Calculated properties

Cu₇GaAl₄ (space group No. 12) was studied in r2SCAN, where its crystal density equals 6.28 g/cm^3, its decomposition energy (negative if stable) equals 58 meV/atom, its cohesive energy (E_coh) equals 3.86 eV/atom and its DOS(EF) equals 0.26 per eV per atom.

Within r2SCAN, the (001) surface of Cu8AgAl27As18Se18 (space group P-4m2) is found to have a surface energy γ of 0.64 J m⁻².

BaPb(BO₃)₂ (space group No. 148) was studied in a search for surface states (r²SCAN) (remark: may differ on a face or cut of like energy), where its theoretical extent of unoccupied surface states into the band gap equals 0.41 eV, its theoretical extension of filled surface states into the gap from the valence band edge equals 0.37 eV and its theoretical portion of the bandgap spanned by surface states equals 0.77 eV.

Sc₂Ni₆Ge (space group No. 12) was studied in r2SCAN, where its formation energy from the elements equals -0.44 eV/atom.

Within r2SCAN, a C interstitial in rutile titanium dioxide (space group No. 136) (remark: may include the filling of a band, with the framework broken) is found to have a binding energy (BE) of one additional C atom of -4.79 eV.

Zr₁₅VSi₁₆ (space group No. 8) was studied in PBEsol, where its net magnetization equals 0.00 μB per atom.

Within r2SCAN, Hf₁₆Al₂₄C₃₃ (space group No. 156) (ISPIN = 1) is found to have a formation energy from the elements of -0.52 eV/atom.

Within r2SCAN, TlVO₃ (thallium metavanadate) (space group No. 57) is found to have a mean atomic volume of 16.7 Å^3/atom.